clinopyroxene CoCaSi2O6
functional: r2SCAN+U+rVV10
E_f: -2.9 eV atom⁻¹

tetragonal Mn3As2 in P4_2/mcm
functional: r²SCAN
mass density: 5.12 g/cm3
formation energy ΔE_cp relative to the most competing phases: 12 meV per atom
cohesive energy E_c: 3.50 eV atom⁻¹

orthorhombic Ni2Fe4Y3Ge3Si3 in Imm2
functional: r²SCAN
mass density: 6.34 g/cm3
formation energy ΔE_cp relative to the most competing phases: 44 meV per atom
DOS at the Fermi level: 0.51 per eV per atom

Ni3Bi2Se2 in R-3c
functional: r²SCAN
net spin moment: 0.0 μ_B/atom